First-principles data

Compound	Space group	Theory	Remark	Result
TiAl(101) coating on Sr2TiO4(001)	-	r2SCAN+rVV10	-	equilibrium interface separation d_eq 2.36 angstrom
CaS(100)/BaHfN2(001) heterojunction, coincidence cell 2	-	r2SCAN+rVV10 with HSE06 band edges	-	hole barrier from CaS into BaHfN2 -2.56 eV; electron barrier from BaHfN2 into CaS -1.31 eV
RuO2(110)/monolayer HfSe2 junction	-	r2SCAN+rVV10	-	unrelaxed W_sep 0.341 J/m^2; interfacial separation d_int 2.36 angstrom; contact work function 5.46 eV; vacuum-level shift ΔE_vac upon sheet adsorption 0.0371 eV
BeO(10-10)/CaGa4O7(20-1), coincidence cell 2	-	r2SCAN+rVV10	-	work of interfacial separation 1.44 J/m^2; shortest distance across the interface 1.63 angstrom; interface dipole (ID) 0.0741 eV
MgAl2O4(110)/cubic CsPbBr3(110)	-	r2SCAN+rVV10	-	work of interfacial separation 0.650 J/m^2; shortest distance across the interface 2.36 angstrom; interface dipole (ID) -0.793 eV
hexagonal Zr4W2GaB10	P-6m2	r²SCAN	-	ΔE_f -0.78 eV atom⁻¹
Pt(100)/Co2MnGa(100), coincidence cell 2	-	r2SCAN+rVV10	-	work of interfacial separation 5.98 J/m^2; shortest distance across the interface 2.56 angstrom; contact potential difference 1.38 eV
tetragonal Zn2SnO4	P4122	r²SCAN	-	shear modulus 65 GPa; Young modulus 172 GPa
NdGa2(10-12) contact to GaSb(100)	-	r2SCAN+rVV10 with HSE06 band edges	this method failed a lab check: a barrier's change between two metals on one substrate; 4f levels left out	electron Schottky barrier 0.241 eV; hole Schottky barrier 0.373 eV
P63/mmc Mg(0001) on Fm-3m Al(111)	-	r2SCAN+rVV10	-	work of interfacial separation 1.43 J/m^2; shortest distance across the interface 2.76 angstrom; contact potential difference -0.265 eV
I41/amd MoB(001) on Fm-3m KCl(100)	-	r2SCAN+rVV10	this method failed a lab check: work of separation	work of interfacial separation 0.526 J/m^2
MoTe2 on HfNCl	-	r2SCAN+rVV10 with HSE06 band edges	this method failed a lab check: barrier for holes	hole barrier from HfNCl into MoTe2 -2.45 eV
Ag(110)/YScO3(001)	-	r2SCAN+rVV10	this method failed a lab check: work of separation	work of interfacial separation 1.02 J/m^2
orthorhombic Ti4Pt3Be5	Amm2	r²SCAN	-	largest local moment 0.53 Bohr magnetons; μ_0M_s 0.00 T; magnitude of the spin polarisation of the Fermi-level density of states 0.00 %; energy by which FM order is favored over the best competing order -7 meV per magnetic atom
Cu(111)/cubic ZnS(110), coincidence cell 3	-	r2SCAN+rVV10	this method failed a lab check: work of separation	work of interfacial separation 1.16 J/m^2
Mo3B2(110) contact to cubic ZnS(110)	-	r2SCAN+rVV10 with HSE06 band edges	this method failed a lab check: a barrier's change between two metals on one substrate	electron Schottky barrier 0.886 eV; hole Schottky barrier 2.52 eV
BaO(100)/AuBr(001), coincidence cell 2	-	r2SCAN+rVV10	-	work of interfacial separation 0.324 J/m^2; shortest distance across the interface 2.91 angstrom; interface dipole (ID) -0.894 eV
Li2S(111)/Ta3N5(001)	-	r2SCAN+rVV10	-	work of interfacial separation 1.29 J/m^2; shortest distance across the interface 1.97 angstrom; interface dipole (ID) -1.24 eV
R-3m BaGeF6(11-20) on C2/c SrSiO3(10-1)	-	r2SCAN+rVV10	-	work of interfacial separation 0.568 J/m^2; shortest distance across the interface 2.51 angstrom; interface dipole (ID) 0.00515 eV
F-43m AlSb(110) on P63/mmc MoTe2(0001)	-	r2SCAN+rVV10	-	work of interfacial separation 0.227 J/m^2; shortest distance across the interface 3.80 angstrom; interface dipole (ID) -0.0410 eV
ZrNi2Be3	Cmmm	r²SCAN	-	ΔE_f -0.40 eV atom⁻¹
Pd4Se(100) contact to InF3(0001), coincidence cell 2	-	r2SCAN+rVV10 with HSE06 band edges	this method failed a lab check: a barrier's change between two metals on one substrate	electron Schottky barrier 1.61 eV; hole Schottky barrier 4.82 eV
ZnMnO2	P3m1	r²SCAN	-	largest local moment 3.87 Bohr magnetons; μ_0M_s 0.00 T; energy by which FM order is favored over the best competing order -165 meV per magnetic atom
PtGa2 on Si(001)	-	r²SCAN	-	areal energy density of the interface 0.759 J/m^2
ZrS(001) contact to GeSe(100)	-	r2SCAN+rVV10 with HSE06 band edges	this method failed a lab check: a barrier's change between two metals on one substrate	electron Schottky barrier 0.175 eV; hole Schottky barrier 1.16 eV
PbSnO3–KTaO3 heterointerface, pseudomorphic on KTaO3(001)	-	a dielectric-dependent hybrid+SOC	-	hole barrier from PbSnO3 into KTaO3 0.569 eV; calculated bandgap of PbSnO3 3.18 eV; calculated bandgap of KTaO3 3.77 eV
AcH2(111)/BeO(11-20)	-	r2SCAN+rVV10	this method failed a lab check: work of separation	work of interfacial separation 0.862 J/m^2
P212121 BaGeO3(001) on Pnma SnSe(100)	-	r2SCAN+rVV10	-	work of interfacial separation 0.522 J/m^2; shortest distance across the interface 2.39 angstrom; interface dipole (ID) -1.37 eV
pyrochlore Y2Ge2O7	-	r²SCAN	-	shear modulus 124 GPa; Young modulus 312 GPa
Fm-3m NaCl(100) on Pna21 CdP2(100)	-	r2SCAN+rVV10 with HSE06 band edges	-	hole barrier from NaCl into CdP2 -3.33 eV; electron barrier from CdP2 into NaCl 1.23 eV
Pm-3m SrTiO3(100) on Pm-3m BaZrO3(100)	-	r2SCAN+rVV10 with HSE06 band edges	-	hole barrier from SrTiO3 into BaZrO3 0.573 eV; electron barrier from BaZrO3 into SrTiO3 -0.771 eV
Ti(0001)/MgS(100)	-	r2SCAN+rVV10	this method failed a lab check: work of separation	work of interfacial separation 1.75 J/m^2